Crystal & System & Theory & Distance from the Bi atom to its nearest neighbour, Te (charge 0) [Å] & Displacement of the Bi atom from the lattice site (charge 0) [Å] \\
\hline
alpha-Sb$_2$Te$_3$ & bismuth-on-antimony substitution & DD-RSH-CAM & 3.07 & 0.02 \\